crystal	case	theory	remark	initial-state Ga 1s core-level binding energy shift relative to the Ga average in the defect-free film [eV]	Ga 1s binding energy shift in the initial-state approximation, relative to the same atom without the defect [eV]
amorphous Ga2O3 (a-Ga2O3)	Ga atom (bonded to 5 O; 3.02 Å from the defect) at interstitial H (charge +1; as a hydroxyl; nearest metals Ga at 2.3 Å, Ga at 2.4 Å, Ga at 2.4 Å, Ga at 2.8 Å and Ga at 3.0 Å)	DFT-r2SCAN	not checked against measurements; a learned potential made the glass; without the cell's charged background, about 0.2 eV higher per unit of positive charge; with the core hole its sign may differ	0.02	0.17
low-density amorphous InGaZnO4 (5.24 g/cm³)	Ga atom (bonded to 4 O; 3.36 Å from the defect) at interstitial H (charge -1; as H on metal; nearest metals Zn at 1.6 Å, Zn at 1.8 Å, Zn at 3.3 Å, Ga at 3.4 Å and Ga at 3.7 Å)	DFT-r2SCAN	not checked against measurements; a learned potential made the glass; usually not the lowest form at this charge; without the cell's charged background, about 0.2 eV higher per unit of positive charge; with the core hole its sign may differ	-0.20	0.05
In-Ga-Zn oxide (amorphous, 4:1:1 metal atomic ratio)	Ga atom (bonded to 5 O; 2.46 Å from the defect) at interstitial H (charge -1; as a hydroxyl; nearest metals Ga at 2.5 Å, In at 2.6 Å, In at 2.7 Å, Ga at 2.8 Å and In at 3.1 Å)	DFT-r2SCAN	not checked against measurements; a learned potential made the glass; metals trap two of the electrons, and in HSE06 such forms are almost never as stable as charge +1; includes a lasting rearrangement of the glass; without the cell's charged background, about 0.2 eV higher per unit of positive charge; with the core hole its sign may differ	-0.04	0.08
In-Ga-Zn oxide (amorphous, 4:2:3 metal atomic ratio)	Ga atom (bonded to 4 O; 3.49 Å from the defect) at interstitial H (charge +1; as a hydroxyl; nearest metals In at 2.6 Å, In at 2.7 Å, Zn at 2.9 Å, In at 3.2 Å and In at 3.3 Å)	DFT-r2SCAN	not checked against measurements; a learned potential made the glass; without the cell's charged background, about 0.2 eV higher per unit of positive charge; with the core hole its sign may differ	-0.01	0.03
amorphous ternary oxide containing gallium and zinc in a mole ratio of 1 to 1	Ga atom (bonded to 4 O; 3.58 Å from the defect) at interstitial H (charge -1; as H on metal; nearest metals Zn at 1.7 Å, Zn at 1.8 Å, Ga at 2.5 Å, Zn at 3.1 Å and Ga at 3.3 Å)	DFT-r2SCAN	not checked against measurements; a learned potential made the glass; usually not the lowest form at this charge; without the cell's charged background, about 0.2 eV higher per unit of positive charge; with the core hole its sign may differ	0.30	-0.02
In-Ga-Zn oxide (amorphous, 1:4:1 metal atomic ratio)	Ga atom (bonded to 4 O; 3.35 Å from the defect) at an O vacancy holding two H (charge +2; as one H on metal and a hydroxyl; the missing O was bonded to 1 In and 2 Ga; nearest metals Ga at 1.6 Å, Ga at 2.0 Å, In at 2.6 Å, Ga at 3.2 Å and Ga at 3.3 Å)	DFT-r2SCAN	not checked against measurements; a learned potential made the glass; without the cell's charged background, about 0.2 eV higher per unit of positive charge; with the core hole its sign may differ	-0.28	0.24
In-Ga-Zn oxide (amorphous, 2:1:3 metal atomic ratio)	Ga atom (with a share of the trapped electrons; neighbours O at 1.83, 1.89 and 1.95 Å; nearest metal In at 2.63 Å; 2.14 Å from the defect) at an O vacancy holding one H (charge -1; as H on metal; the missing O was bonded to 2 In, 1 Ga and 1 Zn; nearest metals In at 2.1 Å, Zn at 2.1 Å, Ga at 2.1 Å, In at 2.2 Å and Zn at 3.3 Å)	DFT-r2SCAN	not checked against measurements; a learned potential made the glass; metals trap two of the electrons, and in HSE06 such forms are almost never as stable as charge +1; includes a lasting rearrangement of the glass; without the cell's charged background, about 0.2 eV higher per unit of positive charge; with the core hole its sign may differ	0.19	0.35
In-Ga-Zn oxide (amorphous, 3:1:2 metal atomic ratio)	Ga atom (bonded to 4 O; 2.54 Å from the defect) at interstitial H (charge +1; as a hydroxyl; nearest metals Zn at 2.2 Å, Ga at 2.5 Å, In at 2.6 Å, In at 2.9 Å and In at 2.9 Å)	DFT-r2SCAN	not checked against measurements; a learned potential made the glass; without the cell's charged background, about 0.2 eV higher per unit of positive charge; with the core hole its sign may differ	0.10	0.08